Calculated properties

At the PBE0@PBE level, NaSH (#57) shows a calculated smallest direct gap of 5.013 eV.
According to MACE-MPA-0 (machine-learned potential), CrN (#139) (biaxially strained by +2.4% in the (001) plane, cell otherwise fixed) has an energy relative to the unstrained cell of 9.120 meV/atom and a mean in-plane stress, positive in tension of 6.395 GPa.